First-principles data

r2SCAN gives a neutral Y monovacancy (site 1 of 3) in Y₇Rh₃ (P6₃mc) (40-atom cell, Y-rich) a defect formation enthalpy ΔH_f of 2.60 eV.

r2SCAN+rVV10 gives the Ni₇In₃(100) surface (C2/m) (13.0 Å film) a work function φ of 4.46 eV.

r2SCAN+D3(BJ) predicts that Hf₃Zr₂Se₁₀ (C2/m) has an enthalpy of formation of -1.56 eV atom⁻¹.

HSE06 gives CsRb₂Au₃As₂ (R-3m) a calculated widest gap in the density of states around E_F of 1.800 eV and a calculated energy separation between the highest filled and lowest empty states of 1.800 eV.

r2SCAN predicts that Ni substituting for Pt in CoPt2 (I4/mmm) (1 in 18) has a substitution energy of 0.19 eV.

PBEsol gives Ra₂MgF₆ (I4/mmm) an enthalpy of formation of -3.70 eV atom⁻¹.

HSE06 predicts that the LaY₄Au₅(110) surface (P4/mmm) (5.0 Å film) has a density of states within about 0.2 eV of the Fermi energy of 0.748 states/eV per atom.

PBEsol predicts that the Rh₂Ni₃(10-11) surface (R-3m) (4.5 Å film) has a mean nearest-neighbour distance of 2.413 Å, a slab thickness d between the centres of the outermost atoms of 3.623 Å and a minimum atomic pair distance r_min of 2.365 Å.

HSE12s predicts that the FeNiZn₂(110) surface (P4/mmm) (5.5 Å film) (remark: doubtful) has a work function φ of 4.16 eV.

rev-vdW-DF2 predicts that Sb4SSeTe4 (Cm) has a calculated electronic band gap of 0.29 eV.

LDA gives the (100) surface of BaMg2Ge2 (I4/mmm) (9.2 Å film) (remark: doubtful) a density of states within about 0.2 eV of the Fermi energy of 0.215 states/eV per atom.

HSE06 gives Mg₄RhCu₃ (P4/mmm) a density of states within about 0.4 eV of the Fermi energy of 0.336 states/eV per atom.

PBEsol gives the Hf₂NiAg₃(110) surface (P4mm) (4.8 Å film) a calculated electronic band gap of 0.00 eV.

LDA predicts that the (010) surface of Sr2Ir2CuSi3 (Amm2) (8.4 Å film) (remark: doubtful: it includes the strain energy of another functional's geometry) has a surface formation energy of 1.64 J m⁻².

r2SCAN gives Sc₄PtAu₂Zn (R-3m) a density of states within about 0.2 eV of the Fermi energy of 0.586 states/eV per atom.

HSE06 gives a (110) slab of lautite (CuAsS) (Pnma) (5.3 Å film) a calculated E_g (direct) of 1.095 eV.

r2SCAN gives a neutral Ru monovacancy (site 2 of 2) in Sc₅Ru₄Ga (P4/mmm) (40-atom cell) a density of states within about 0.4 eV of the Fermi energy of 0.605 states/eV per atom.

SOGGA gives the (001) surface of Y4RhNi (C2/c) (7.6 Å film) (remark: doubtful: it includes the strain energy of another functional's geometry) a surface formation energy of 1.25 J m⁻².

PBEsol gives a Sb-on-Ge substitution (site 4 of 5) in Ge₅Si₃C₆ (Cm) (1 in 15) a density of states within about 0.4 eV of the Fermi energy of 0.146 states/eV per atom.

r2SCAN+D3(BJ) gives the GaAlBAs₃(100) surface (Imm2) (7.5 Å film) an E_vac − E_CBM of 4.55 eV.

vdW-DF2 gives the (11-20) surface of La2PtSe (P63/mmc) (6.2 Å film) an E_vac − E_VBM of 3.41 eV.

PBEsol gives a Sn-on-In substitution (10-fold site) in BaLa₃In₂ (Pmc2₁) (1 in 8) a density of states within about 0.4 eV of the Fermi energy of 1.079 states/eV per atom.

r2SCAN gives the YNi₄As₂(001) surface (P4₂/mnm) (3.7 Å film) a mean nearest-neighbour distance of 2.345 Å, a slab thickness d between the centres of the outermost atoms of 2.513 Å and a minimum atomic pair distance r_min of 2.280 Å.

AM05 gives a neutral Al monovacancy in LiAlO₂ (I4₁/amd) (40-atom cell) a total spin magnetic moment of the cell of 3.001 μ_B and a maximum site-projected spin moment of 0.463 μ_B.

r2SCAN gives a Mn-on-Al substitution in NiAs-type AlAs (1 in 18) a lattice parameter along the a axis of 3.756 Å, a c-axis lattice parameter of 5.909 Å, an average distance from the dopant site to its 6 nearest neighbors of 2.632 Å and a ΔV/V (per-atom volumes) of -0.122 %.

PET-OMat-S+D3(BJ) (machine-learned potential) predicts that WMo₂Se₃Te₃ (Cm) has a lowest zone-centre optic mode frequency (negative when imaginary) of 74.31 1/cm.

PBEsol+DMFT predicts that the AlNbO₄(010) surface (C2/c) (5.0 Å film) has a largest paramagnetic-state d-shell local moment at long times of 0.000 μ_B and a maximum equal-time d-shell moment of 1.377 μ_B.

r2SCAN gives a neutral Hf monovacancy (next to 12 Al, 1 Hf and 3 Sc) in ScHf₃Al₈ (P3m1) (36-atom cell, from the pure elements) a defect formation enthalpy ΔH_f of 2.39 eV.

LDA predicts that Si substituting for Se in wurtzite ZnSe (P63mc) (1 in 18) (remark: doubtful) has a total spin magnetic moment of the cell of 0.246 μ_B and a maximum site-projected spin moment of 0.102 μ_B.

HSE06 predicts that a Sb-on-Si substitution in SrPd₂GaSi (P4/nmm) (1 in 8) (remark: doubtful: it includes the strain energy of another functional's geometry) has a substitution energy of -0.37 eV.

HSE06 predicts that the (110) surface of Ta2Mo3 (P4/mmm) (4.5 Å film) has a work function φ of 4.55 eV.

AM05 gives the (11-20) surface of TiNbC (R3m) (4.6 Å film) (remark: doubtful) a work function φ of 2.79 eV.